Calculated properties

crystal; space group; case; method; energy in LDA above the mixture of its competing phases [meV per atom]
Hg₃Re₂O₈S₂; R3̄m; compare: mixture; LDA against the same mixture; 119
Ra₂SrMoO₆; I4/m; compare: mixture; LDA against the same mixture; -67
MnHf₃N₃; P4/mmm; compare: mixture; LDA against the same mixture; 24
Sr₂ZrTiO₆; I4/m; compare: mixture; LDA against the same mixture; 14
inverse perovskite barium lithium fluoride; -; compare: mixture; LDA against the same mixture; -26
LiLuGe₂O₆; P3̄1c; compare: mixture; LDA against the same mixture; 53
CsLa₂I₅; I4/mcm; compare: mixture; LDA against the same mixture; -20
SiB₆O₁₁; C2; compare: mixture; LDA against the same mixture; 65
Y₃Ag₃Sn₂Se₈; R3̄m; compare: mixture; LDA against the same mixture; 69
Co7Ge; Im-3m; compare: mixture; LDA against the same mixture; 125
CeNiAl; P-62m; compare: mixture; LDA against the same mixture; -44
Al₄SiC₄; P6₃mc; compare: mixture; LDA against the same mixture; 48
InAlN₂; I4̄2d; compare: mixture; LDA against the same mixture; 27
LiErRh2; Fm-3m; compare: mixture; LDA against the same mixture; 42
La₂H₃Se; P3̄m1; compare: mixture; LDA against the same mixture; 28
Hg₄SeS₃; Pm; compare: mixture; LDA against the same mixture; 47
YTaN2; P63/mmc; compare: mixture; LDA against the same mixture; -47
Mg2TiO3(TeO3); P-3; compare: mixture; LDA against the same mixture; 40
WB₃P₅; P6₃mc; compare: mixture; LDA against the same mixture; 40
Au₄BrCl₃; Pmm2; compare: mixture; LDA against the same mixture; 10
Li4SbS2Br3; P21/m; compare: mixture; LDA against the same mixture; 17
RbCu₂Br₃; Cmcm; compare: mixture; LDA against the same mixture; 9
rubidium tetrachloroplatinate(II) (Rb₂PtCl₄); P4/mmm; compare: mixture; LDA against the same mixture; 28
Hf₂Pd₃; P4/mmm; compare: mixture; LDA against the same mixture; 104